* amorphous InGaZnO4 of low density (5.24 g/cm³), hydroxyl's H at interstitial H (charge -1; with two electrons trapped on metals): LAK on r2SCAN geometries (remark: such values missed their lab check, which had only other elements; a learned potential made the glass; some sites may ionize in a larger cell; some sites aren't minima in HSE06; most sites include a lasting rearrangement of the glass; most sites are probably less stable than at charge +1) size of the quadrupole coupling C_Q of ²H (mean over the 3 sites where its O is bonded to 3 In) 0.256 MHz, site-averaged ²H NMR quadrupolar coupling magnitude C_Q (6 sites whose oxygen is bonded to 1 indium and 1 gallium neighbours) 0.239 MHz, site-averaged ²H NMR quadrupolar coupling magnitude C_Q (6 sites whose oxygen is bonded to 1 indium and 1 zinc neighbours) 0.286 MHz, site-averaged ²H NMR quadrupolar coupling magnitude C_Q (3 sites whose oxygen is bonded to 1 indium and 2 zinc neighbours) 0.267 MHz